Computed values

Calculations on L12 MnNi$_3$ (Pm-3m, #221) with DFT-PBE yield a net spin moment of 1.16 Bohr magnetons per atom. Measurements on MnNi3 (Pm-3m) find a saturation moment per atom of 1.02 μB (atomically ordered).
Calculations on TiBiRu2O6 (R3) with DFT-PBEsol yield a net spin moment of 0.10 Bohr magnetons per atom.
Calculations on the (010) face of CuRbBr$_3$ (Pbcn, #60) (6.1 Å thick layer) with DFT (LDA) (remark: not the ground state) yield a net spin moment of 0.00 Bohr magnetons per atom.
Calculations on PdCoGe (P4/nmm, #129) with DFT-PBEsol yield a net spin moment of 0.17 Bohr magnetons per atom.